| Formula | Space group | Functional | Result |
|---|---|---|---|
| Zn$_8$PtCa$_3$ | R$\bar{3}$m, No. 166 | r²SCAN | states at Fermi level with spin-orbit coupling 0.41 per eV per atom; cohesive energy with spin-orbit coupling 2.35 eV/atom |
| HgCuPbO$_4$ | Imma, No. 74 | r²SCAN+U | states at Fermi level with spin-orbit coupling 0.01 per eV per atom |